Calculations on a dilute Si solute in SrCo2Al9 (P6/mmm) with r2SCAN meta-GGA (remark: it replaces Al) yield a solution energy E$_{sol}$ at solute saturation of 0.04 eV and a volume change of the host lattice of -4.4 Å³ per solute atom.
With r2SCAN meta-GGA, we obtain for dilute Fe-site Nb (Nb$_{\mathrm{Fe}}$) in tetragonal diiron boride (No. 140) a solution energy E$_{sol}$ at solute saturation of 1.86 eV, a volume change of the host lattice of 6.9 Å³ per solute atom and a magnetic moment m of the solute of -0.2 μ_B.
With r2SCAN meta-GGA, we obtain for a dilute Mo solute in AlTi4N3 (P63/mmc) (remark: it replaces Ti) a solution energy E$_{sol}$ at solute saturation of 1.07 eV and a volume change of the host lattice of 0.0 Å³ per solute atom.
With r2SCAN meta-GGA, we obtain for a dilute Sc solute in MnPt (P4/mmm) (remark: it replaces Mn) a solution energy E$_{sol}$ at solute saturation of 0.41 eV, a volume change of the host lattice of 5.9 Å³ per solute atom and a magnetic moment m of the solute of 0.1 μ_B.
Calculations on a dilute Au impurity in SrNi$_{4}$Sn$_{2}$ (No. 140) with r2SCAN meta-GGA (remark: it replaces Ni) yield a solution energy E$_{sol}$ at solute saturation of 0.93 eV and a volume change of the host lattice of 9.7 Å³ per solute atom.
Calculations on a dilute Si impurity in tantalum arsenide (No. 109) with r2SCAN meta-GGA (remark: it replaces As) yield a solution energy E$_{sol}$ at solute saturation of 0.70 eV and a volume change of the host lattice of -0.9 Å³ per solute atom.
With r2SCAN meta-GGA, we obtain for a dilute In impurity in Sr$_{3}$Ir$_{4}$Ga$_{4}$ (No. 217) (remark: it replaces Ga) a solution energy E$_{sol}$ at solute saturation of 0.44 eV and a volume change of the host lattice of 9.3 Å³ per solute atom.
Calculations on a dilute Si solute in Nb2AlC MAX phase (P63/mmc) with r2SCAN meta-GGA (remark: it replaces Al) yield a solution energy E$_{sol}$ at solute saturation of 0.90 eV and a volume change of the host lattice of -0.9 Å³ per solute atom.